DFT results

Q: What does r2SCAN give for BaCu2CoSe4 (space group Ama2, #40)?
A: The K0 is 47 GPa.

Task: estimate the r2SCAN result for CaAu4In (space group Cmcm, #63).
Answer: Ca 3d partial density of states at the Fermi level per eV per Ca atom 0.26, Au 5d partial density of states at the Fermi level per eV per Au atom 0.066, In 5s partial density of states at the Fermi level per eV per In atom 0.12 and In 5p partial density of states at the Fermi level per eV per In atom 0.43

Task: estimate the r2SCAN+rVV10 result for Cs2MnS2 (space group Ibam).
Answer: maximum spin moment within an atomic sphere 4.08 μ_B

Q: What does HSE06 give for K2TiCl4F (space group P4/mmm, #123)?
A: The calculated band gap Eg is 2.95 eV.

Q: What does r2SCAN give for TiWSi (space group Pnma, #62)?
A: The electronic density of states at the Fermi level N(EF) is 0.42 per eV per atom.

Q: What does r2SCAN+U+rVV10 give for NaSn2VBr8 (space group P2/m, #10)?
A: The electron DOS mass mde is 6.0 m0, the Nc at 300 K is 3.6e+20 per cm³, the ΔE to next CB (same spin) is 0.98 eV, the effective mass of holes is 0.96 m0, the density of states effective mass of holes is 1.2 m0 and the effective DOS Nv (T = 300 K) is 3.4e+19 per cm³.

Q: What does r2SCAN+rVV10 give for KGaBiH (space group P3m1)?
A: The DOS-weighted average of E − E_VBM over occupied Bi 6s states is -10.52 eV, the Bi 6p electron count per atom (filled states) is 3.6, the DOS-weighted average of E − E_VBM over occupied Bi 6p states is -1.89 eV, the H 1s electron count per atom (filled states) is 1.2 and the DOS-weighted average of E − E_VBM over occupied H 1s states is -4.57 eV.

Q: What does r2SCAN+rVV10 give for SbOSe (space group C2, #5)?
A: The hull distance is 116 meV/atom, the cohesion energy is 3.57 eV per atom, the density is 5.66 g/cc and the formation enthalpy with spin-orbit coupling is -0.781 eV per atom.